{"formula": "monoclinic Sn2NiAg5", "sg": "Pm", "case": "biaxial ε∥ = +2.4%, (100) plane", "xc": "PBEsol", "maximum first-shell bond length around nickel [Å]": 3.195, "perpendicular strain ε⊥ along the (100) normal [%]": -2.604}
{"formula": "Fe2Ni2O", "sg": "Cmmm", "case": "+1.5% uniaxial strain along [001]", "xc": "PBEsol", "maximum first-shell bond length around nickel [Å]": 1.914, "mean strain normal to the load axis [%]": -0.440}
{"formula": "monoclinic Ni2PdPtGe4", "sg": "Pm", "case": "uniaxial strain ∥ [001]: -2%", "xc": "PBE", "maximum first-shell bond length around nickel [Å]": 2.957, "mean strain normal to the load axis [%]": 0.684}
{"formula": "monoclinic NiCo3Si8", "sg": "C2/m", "case": "biaxial ε∥ = -0.5%, (001) plane", "xc": "PBEsol", "maximum first-shell bond length around nickel [Å]": 2.334, "perpendicular strain ε⊥ along the (001) normal [%]": 0.534}